[PBEsol on HSE06 geometries] sapphire (alumina), Mg–N complex (Mg_{Al}–N_{O}), charge 0, spin 1, about C1 symmetry, nucleus: O with 3 Al at 1.83 to 1.94 Å and 1 Mg at 2.07 Å, 2.7 Å from the atom with the most spin (remark: the sign means little, as η is near 1): e²qQ/h for ¹⁷O = 2.15 MHz
[PBEsol on HSE06 geometries] monoclinic hafnium oxide in P2_1/c, Ca–Ti complex (Ca_{Hf}–Ti_{Hf}), charge -1, spin 1/2, about C1 symmetry, nucleus: O with 3 Hf at 2.05 to 2.13 Å, 2.73 Å from the atom with the most spin (remark: this charge is never the stable one; the sign means little, as η is near 1): e²qQ/h for ¹⁷O = 0.53 MHz